First-principles data

## NbS (niobium monosulfide) in P3m1, In replacing Nb, 1 out of 18
DFT-PBEsol results
substitution energy: 3.31 eV

## beta-HgS in F-43m, Co substituting for Hg, 1 in 16
DFT (r2SCAN) results
substitution energy: -0.46 eV

## Ga9Sr5 in R-3m, K replacing Sr (16-fold site), 1 out of 10
DFT-PBEsol results
remark: doubtful
substitution energy: 1.26 eV

## VPd3 in Pm-3m, In substituting for V, 1 in 8
DFT-PBEsol results
remark: doubtful
substitution energy: -1.10 eV

## CuTi5Sb2 in C2/c, Zn replacing Cu, 1 out of 4
OFR2 results
remark: doubtful: it includes the strain energy of another functional's geometry
substitution energy: -0.43 eV

## Ba2Rh3IrSn4 in P-4m2, Cd substituting for Sn (site 2 of 3), 1 in 16
DFT (r2SCAN) results
substitution energy: 0.63 eV

## cubic Laves phase Cr2Nb, Sn replacing Cr, 1 out of 16
DFT (r2SCAN) results
substitution energy: 0.11 eV

## GeSi7 in P-4m2, Sn substituting for Ge, 1 in 4
DFT (r2SCAN) results
substitution energy: 0.62 eV